First-principles data

3C-SiC (space group F-43m), Ge on C's site, charge +2, 2 unpaired electrons, no free-carrier scattering, 1e20 defects/cm³
functional: r2SCAN + T-matrix and Boltzmann transport
remark: this method missed its lab check on dopants that give free carriers; leaves out scattering by the defect's spin or reorientation; rough, as its electronic state depends on the k-points
mode-averaged phonon scattering rate at 2 THz due solely to defect-induced mass disorder: 0.35 ns⁻¹
mode-averaged phonon scattering rate at 3 THz due solely to defect-induced mass disorder: 2.3 ns⁻¹
mode-averaged phonon scattering rate at 4 THz due solely to defect-induced mass disorder: 11 ns⁻¹
mode-averaged phonon scattering rate at 6 THz due solely to defect-induced mass disorder: 190 ns⁻¹
mode-averaged phonon scattering rate at 8 THz due solely to defect-induced mass disorder: 120 ns⁻¹
mode-averaged phonon scattering rate at 12 THz due solely to defect-induced mass disorder: 59 ns⁻¹

corundum-type gallium(III) oxide, substitutional P impurity at the O site, N<sub>defect</sub> = 1e20 cm^-3, charge state -1, free-carrier scattering omitted
functional: HSE06 (partly with r2SCAN force constants) + T-matrix and Boltzmann transport
remark: the same calculation in r2SCAN missed its lab check on dopants that give free carriers
mode-averaged phonon scattering rate at 1.5 THz due solely to defect-induced mass disorder: 0.010 ns⁻¹
mode-averaged phonon scattering rate at 2 THz due solely to defect-induced mass disorder: 0.032 ns⁻¹
mode-averaged phonon scattering rate at 3 THz due solely to defect-induced mass disorder: 0.16 ns⁻¹
mode-averaged phonon scattering rate at 4 THz due solely to defect-induced mass disorder: 0.34 ns⁻¹
mode-averaged phonon scattering rate at 6 THz due solely to defect-induced mass disorder: 0.40 ns⁻¹
mode-averaged phonon scattering rate at 8 THz due solely to defect-induced mass disorder: 13 ns⁻¹

wurtzite AlN (space group P63mc), W on Al's site, charge +1, 2 unpaired electrons, no free-carrier scattering, 1e20 defects/cm³
functional: r2SCAN + T-matrix and Boltzmann transport
remark: this method missed its lab check on dopants that give free carriers; leaves out scattering by the defect's spin or reorientation
mode-averaged phonon scattering rate at 2 THz due solely to defect-induced mass disorder: 7.1 ns⁻¹
mode-averaged phonon scattering rate at 3 THz due solely to defect-induced mass disorder: 120 ns⁻¹
mode-averaged phonon scattering rate at 4 THz due solely to defect-induced mass disorder: 550 ns⁻¹
mode-averaged phonon scattering rate at 6 THz due solely to defect-induced mass disorder: 89 ns⁻¹
mode-averaged phonon scattering rate at 8 THz due solely to defect-induced mass disorder: 56 ns⁻¹
mode-averaged phonon scattering rate at 12 THz due solely to defect-induced mass disorder: 76 ns⁻¹

carbon (C) (space group Fd-3m), substitutional Cd dopant, N<sub>defect</sub> = 1e20 cm^-3, charge state -2, free-carrier scattering omitted
functional: r2SCAN + T-matrix and Boltzmann transport
remark: this method missed its lab check on dopants that give free carriers
mode-averaged phonon scattering rate at 4 THz due solely to defect-induced mass disorder: 5.3 ns⁻¹
mode-averaged phonon scattering rate at 6 THz due solely to defect-induced mass disorder: 84 ns⁻¹
mode-averaged phonon scattering rate at 8 THz due solely to defect-induced mass disorder: 930 ns⁻¹
mode-averaged phonon scattering rate at 12 THz due solely to defect-induced mass disorder: 110 ns⁻¹
mode-averaged phonon scattering rate at 16 THz due solely to defect-induced mass disorder: 61 ns⁻¹
mode-averaged phonon scattering rate at 24 THz due solely to defect-induced mass disorder: 76 ns⁻¹

silicon-I, substitutional Y dopant, 1E20 defects/cm3 of charge +1, Y relaxes away from the ideal site, phonon scattering by carriers not included
functional: HSE06 (partly with r2SCAN force constants) + T-matrix and Boltzmann transport
remark: the same calculation in r2SCAN missed its lab check on dopants that give free carriers; rough, as its electronic state depends on the k-points
mode-averaged phonon scattering rate at 1 THz due solely to defect-induced mass disorder: 0.14 ns⁻¹
mode-averaged phonon scattering rate at 1.5 THz due solely to defect-induced mass disorder: 0.86 ns⁻¹
mode-averaged phonon scattering rate at 2 THz due solely to defect-induced mass disorder: 3.9 ns⁻¹
mode-averaged phonon scattering rate at 3 THz due solely to defect-induced mass disorder: 110 ns⁻¹
mode-averaged phonon scattering rate at 4 THz due solely to defect-induced mass disorder: 92 ns⁻¹
mode-averaged phonon scattering rate at 6 THz due solely to defect-induced mass disorder: 49 ns⁻¹